Calculated properties

AlSb (F-43m) with Ge on 1.56% of the Sb sites (2.7×10²⁰ cm⁻³) (periodic array of neutral dopants, at the undoped r2SCAN+rVV10 lattice, no spin-orbit coupling) was studied in r2SCAN meta-GGA (remark: not checked against measurements), where its depth of the Fermi level below the VBM (pristine host, same hole density, compensating jellium) equals 0.110 eV. A top Hf atom (originally bonded to 4 O and 3 Cl) carrying 3 dmae (the surface has 3 Cl fewer; dmae = 2-dimethylaminoethoxide) on chlorinated (-111) facet of m-HfO2 carrying 9.2 Cl per square nanometre (simulation cell with a 1.31 nm² cross-section parallel to the surface) was studied in r²SCAN+rVV10 (remark: includes the strain of a crowded layer), where its Bader charge q of the hafnium atom equals 2.63 e, its total net charge on the ligands (Bader) equals -1.78 e, its outward shift of the Hf atom equals 2.43 Å, its bond length from the Hf atom to its nearest bonded surface atom equals 2.14 Å and its number of remaining Hf–surface bonds equals 2.